DFT results

[r2SCAN meta-GGA] Al5Mg7La [Imm2, #44]: states at the Fermi level = 0.40 per eV per atom
[r2SCAN meta-GGA] Al3Ir2NiTi3 [P-62m, #189]: states at the Fermi level = 0.18 per eV per atom
[r2SCAN meta-GGA] Al9Ni3Ba2 [C2/c, #15]: states at the Fermi level = 0.25 per eV per atom
[r2SCAN meta-GGA] HfRhGa [P-62m]: states at the Fermi level = 0.70 per eV per atom
[r2SCAN meta-GGA] Ni6ScB4 [I-42m, #121]: states at the Fermi level = 0.45 per eV per atom
[r2SCAN meta-GGA] CuRh3Ni2 [C2/c, #15]: states at the Fermi level = 1.15 per eV per atom
[r2SCAN meta-GGA] Pd6Ba2SiSb [R-3m, #166]: states at the Fermi level = 0.42 per eV per atom
[r2SCAN meta-GGA] AlCrSi [Fdd2, #43]: states at the Fermi level = 0.21 per eV per atom
[r2SCAN meta-GGA] GaAgCa2 [Fm-3m, #225]: states at the Fermi level = 0.60 per eV per atom
[r2SCAN meta-GGA] MoVTa3 [C2/m, #12]: states at the Fermi level = 0.80 per eV per atom
[r2SCAN meta-GGA] CuY4C2S [P-6m2, #187]: states at the Fermi level = 0.28 per eV per atom
[r2SCAN meta-GGA] IrBiSr2O6 [P2_1/c, #14]: states at the Fermi level = 0.26 per eV per atom
[r2SCAN meta-GGA] Ni2Cu3Au4 [C2/m]: states at the Fermi level = 0.43 per eV per atom
[r2SCAN meta-GGA] InAu2Pd9 [P4/mmm, #123]: states at the Fermi level = 0.96 per eV per atom
[r2SCAN meta-GGA] Ga6FeLa2 [Fm-3m, #225]: states at the Fermi level = 0.32 per eV per atom
[r2SCAN meta-GGA] Ti3Pd5 [Ibam]: states at the Fermi level = 0.67 per eV per atom
[r2SCAN meta-GGA] SnCu2Pd5 [I4/mmm, #139]: states at the Fermi level = 0.39 per eV per atom
[r2SCAN meta-GGA] Cu6MgO8 [Fm-3m]: states at the Fermi level = 0.17 per eV per atom
[r2SCAN meta-GGA] Rb [I4/mmm, #139]: states at the Fermi level = 0.84 per eV per atom
[r2SCAN meta-GGA] V6Mo5Ge [Immm]: states at the Fermi level = 0.61 per eV per atom
[r²SCAN+rVV10] InCa2SrO [P4/mmm, #123]: states at the Fermi level = 0.50 per eV per atom
[r2SCAN meta-GGA] Ni4CaAs2 [R-3m, #166]: states at the Fermi level = 0.64 per eV per atom
[r²SCAN+U] GaNi2O4 [Fd-3m, #227]: states at the Fermi level = 0.39 per eV per atom
[r2SCAN meta-GGA] Ta2EuRaO7 [Immm, #71]: states at the Fermi level = 0.27 per eV per atom
[r2SCAN meta-GGA] PdNi3La4 [Pmm2, #25]: states at the Fermi level = 0.72 per eV per atom
[r2SCAN meta-GGA] Sr4Au3In [Pmm2]: states at the Fermi level = 0.62 per eV per atom
[r2SCAN meta-GGA] AgNi2Sr2 [Immm, #71]: states at the Fermi level = 0.46 per eV per atom
[r2SCAN meta-GGA] Pt2SrAs2 [P2_1/c, #14]: states at the Fermi level = 0.56 per eV per atom
[r2SCAN meta-GGA] ZnAg6Mg [P-6m2, #187]: states at the Fermi level = 0.23 per eV per atom
[r2SCAN meta-GGA] BiSnIn5 [P4/mmm, #123]: states at the Fermi level = 0.47 per eV per atom
[r2SCAN meta-GGA] Al7Zn5 [Pmm2, #25]: states at the Fermi level = 0.33 per eV per atom
[r2SCAN meta-GGA] CuCoZr4 [P4/mcc, #124]: states at the Fermi level = 0.96 per eV per atom